SiOH* dissociation to OH* + Si* at the (110) surface of molybdenum by harmonic transition-state theory on r2SCAN+rVV10//rev-vdW-DF2 (remark: the same calculation in rev-vdW-DF2 missed its lab check on barriers) => log10 of the forward rate constant in s⁻¹ (200 °C) 1.9, log10 of the forward rate constant in s⁻¹ (300 °C) 3.6, log10 of the forward rate constant in s⁻¹ (400 °C) 4.9, log10 of the backward rate constant in s⁻¹ (300 °C, per site at unit coverages) 1.9
Al(EtCp)Cl2 adsorbed on Al-terminated RuAl(100) by detailed balance with unit sticking on rev-vdW-DF2 (remark: this method missed its lab check on binding energies) => log10 of the desorption rate constant in s⁻¹ (200 °C) -7.7, log10 of the desorption rate constant in s⁻¹ (300 °C) -3.0, log10 of the desorption rate constant in s⁻¹ (400 °C) 0.2